Calculated properties

According to DFT (PBE), HfZrW3Ti3Si8 [Pmm2] (+2.4% biaxial strain in the (001) plane) has a N(E) within ~0.4 eV of E<sub>F</sub> of 0.550 states/eV per atom and an average of the two in-plane principal stresses (tension taken as positive) of 5.699 GPa. At the DFT (r2SCAN) level, orthorhombic Co<sub>4</sub>NiSi<sub>10</sub> [Immm] (+0.8% biaxial strain in the (001) plane) shows a N(E) within ~0.4 eV of E<sub>F</sub> of 0.275 states/eV per atom, a strain energy of 1.567 meV per atom and an average of the two in-plane principal stresses (tension taken as positive) of 2.497 GPa. At the DFT (PBEsol) level, Nb3VO8 [Cmmm] shows a N(E) within ~0.4 eV of E<sub>F</sub> of 0.488 states/eV per atom, a spin polarisation near the Fermi level of 28.46 % and a largest local spin magnetic moment μ<sub>spin</sub> of 1.860 Bohr magnetons. At the WC level, orthorhombic MoZr<sub>2</sub>TiSi<sub>8</sub> [Amm2] shows a N(E) within ~0.4 eV of E<sub>F</sub> of 0.458 states/eV per atom. At the LAK level, CaMg4Yb [P-6m2] shows a N(E) within ~0.4 eV of E<sub>F</sub> of 0.588 states/eV per atom. At the r²SCAN+D4 level, orthorhombic SrCa<sub>3</sub>Si<sub>8</sub> [C222] (-3.6% uniaxial strain along [010], other dimensions held) shows a N(E) within ~0.4 eV of E<sub>F</sub> of 0.266 states/eV per atom. At the DFT-LDA level, trigonal CoAg<sub>3</sub>Cu<sub>2</sub>Sn<sub>6</sub> [P-3m1] (+2% uniaxial strain along [11-20]) shows a N(E) within ~0.4 eV of E<sub>F</sub> of 0.467 states/eV per atom. According to PBE+D3(BJ), monoclinic WMo<sub>3</sub>Te<sub>8</sub> [Pm] has a N(E) within ~0.4 eV of E<sub>F</sub> of 0.355 states/eV per atom.